Calculated properties

Within DFT (LDA), Cr_V (8-fold site) in V7Sn in I4/mmm, No. 139 (on 1 of 28 sublattice sites) is found to have a density of states within about 0.4 eV of the Fermi level of 1.219 states/eV per atom.
Within DFT-PBEsol, HfZr4C5 in I4/mmm, No. 139 is found to have a density of states within about 0.2 eV of the Fermi level of 0.139 states/eV per atom, a shear modulus (Hill average) of 174.1 GPa, a Young's modulus (Hill average) of 420.4 GPa, an elastic constant C11 of 465.8 GPa, an elastic constant C12 of 144.9 GPa and an elastic constant C13 of 106.8 GPa.
Within r²SCAN+SOC, InGa2Al2N5(110) surface in I4mm, No. 107 (slab thickness = 6.4 Å) (remark: doubtful: it includes the strain energy of another functional's geometry) is found to have a surface energy of 0.89 J/m2.
La2AgCu4Ge3 in P-4m2, No. 115 was studied in DFT-r2SCAN, where its density of states within about 0.4 eV of the Fermi level equals 0.381 states/eV per atom.
La6GeP2Te3 in P-1, No. 2 was studied in DFT-HSE06, where its density of states within about 0.4 eV of the Fermi level equals 0.313 states/eV per atom.
Within PBEsol+DMFT, neutral N_i in Fe6GaGe in P-6m2, No. 187 (24-atom supercell) is found to have a largest lasting moment of a d shell in the paramagnet of 1.763 μB and a largest instantaneous moment of a d shell of 2.317 μB.
A (101) surface slab of WRh3Al2 (~11 Å thick ({301} of the parent tetragonal lattice), outermost Al replaced by Co) was studied in DFT-r2SCAN, where its net moment equals 0.24 μB/atom.
Within DFT-PBEsol, Sr2CuGe2O7(100) surface in P-421m, No. 113 (slab thickness = 12.4 Å) is found to have an ionization energy of 4.65 eV.
Within mBEEF, neutral V_Sb (site 1 of 5) in In2Ga8P5Sb5 in Cm, No. 8 (40-site supercell, all Δμ = 0 relative to the elemental phases) (remark: doubtful: it includes the strain energy of another functional's geometry) is found to have a defect formation energy of 2.52 eV.
Within DFT-r2SCAN, TiNb2Mo4Al in R-3m, No. 166 is found to have a density of states within about 0.4 eV of the Fermi level of 0.929 states/eV per atom.
Within DFT-r2SCAN, ScZrP2 in R-3m, No. 166 is found to have a density of states within about 0.2 eV of the Fermi level of 0.374 states/eV per atom and a mean Fermi velocity of 6.442 10⁵ m/s.
Within DFT-r2SCAN, the (001) surface plane of MnSi2 (manganese disilicide) in I4/mmm, No. 139 (slab thickness = 3.7 Å) is found to have a density of states within about 0.2 eV of the Fermi level of 0.324 states/eV per atom, a spin polarisation near the Fermi level of -19.69 %, a largest spin moment on one atom of 3.097 μB and an orbital moment of the most magnetic element of 0.018 μB.
Within DFT-r2SCAN, the (110) surface of Fe4PtNi in Pmmm (8.3 Å film) is found to have a work function of 4.78 eV.
Within r²SCAN+rVV10+SOC, TaPtZn2(110) surface in P4mm, No. 99 (slab thickness = 4.0 Å) is found to have a surface energy of 2.08 J/m2.
UCuSb2(100) surface in P4/nmm, No. 129 (slab thickness = 6.4 Å) was studied in DFT-PBEsol, where its mean distance to the nearest neighbour equals 2.801 Å, its distance between the film's outermost nuclei equals 4.511 Å and its shortest distance between two atoms equals 2.557 Å.
A two-dimensional crystal of Hf3S4SeTe in Cm, No. 8 (2 ML) was studied in r²SCAN+D3(BJ), where its theoretical smallest direct gap equals 0.590 eV.
A (110) surface slab of MgZrZn2 (≈12 Å thick, Mg → Ag substitution at the outermost Mg sites) was studied in DFT-PBEsol, where its mean distance to the nearest neighbour equals 2.760 Å, its height between the outermost atoms equals 9.513 Å and its distance from a replaced site to the nearest atom of the rest of the film equals 2.705 Å.
ScNiGa2(001) surface in Cmcm, No. 63 (slab thickness = 12.8 Å) was studied in DFT-PBEsol, where its work function equals 4.27 eV.
Ni substituting for Si in ThSiSe in I4/mmm (1 in 10) was studied in DFT-PBEsol (remark: doubtful), where its density of states within about 0.4 eV of the Fermi level equals 0.322 states/eV per atom.
Within TASK, wadsleyite (magnesium orthosilicate) is found to have a theoretical widest gap near the Fermi level of 7.074 eV and a theoretical gap between filled and empty levels of 7.074 eV. Experimentally, Mg2SiO4 (forsterite, Pnma) has a band gap of 8.8 eV (298 K, approximate value).
The (100) surface of YPt3As in I4mm (10.0 Å film) was studied in DFT-PBEsol, where its surface energy equals 1.59 J/m2.
Within PBEsol+DMFT, Zr3Ti3GeSi2 in P-62m, No. 189 is found to have a largest lasting moment of a d shell in the paramagnet of 0.109 μB, a largest instantaneous moment of a d shell of 1.632 μB and a mass enhancement of the quasiparticles of 1.111.
P_S (next to 2 S) in KTlS3 in Cc, No. 9 (on 1 of 24 sublattice sites) was studied in DFT-HSE06, where its lattice constant a equals 7.290 Å, its lattice constant b equals 10.36 Å, its lattice constant c equals 7.421 Å, its mean distance from the doped site to its 2 nearest neighbours equals 2.068 Å and its change in volume per atom equals 0.481 %.
Within DFT-PBEsol, a neutral vanadium-on-iron antisite in wolframite-type iron(III) vanadate (24-atom supercell) (remark: not the ground state) is found to have a net spin moment of the cell of 13 μB and a largest spin moment on one atom of 3.533 μB.
Mn3Ga in P63/mmc, No. 194 was studied in HSE12s (remark: not the ground state), where its theoretical band gap equals 0.00 eV. Measurements on Mn3Ga (tetragonal DO22, I4/mmm) find a band gap of 0 eV (a metal, no gap).
A two-dimensional crystal of PbCdSn2S4 in Pm, No. 6 (1 monolayer) was studied in GLLB-SC, where its theoretical smallest direct gap equals 1.129 eV.
La2Ni2AsP in P-6m2, No. 187 was studied in vdW-DF-C09, where its theoretical band gap equals 0.00 eV.
Au substituting for Pd (site 3 of 3) in Pd5In6 in C2/m (1 in 15) was studied in DFT-r2SCAN, where its density of states within about 0.4 eV of the Fermi level equals 0.308 states/eV per atom.
Within r²SCAN+D3(BJ)-ATM, neutral In_Au in Au4In in C2/m, No. 12 (Au-rich limit, 30-atom supercell) is found to have a defect formation energy of 0.44 eV.
Within r²SCAN+rVV10, Zn substituting for Ni in Na2NiH4 in I4/mmm (1 in 9) is found to have a substitution energy of 0.73 eV.
Within DFT-r2SCAN, the (100) surface of YFe2Ge2 in I4/mmm (3.9 Å film) (remark: doubtful) is found to have a work function of 4.24 eV.
Within DFT-HSE06, InAl5N3As3 in Cm, No. 8 is found to have a theoretical widest gap near the Fermi level of 0.445 eV and a theoretical gap between filled and empty levels of 0.445 eV.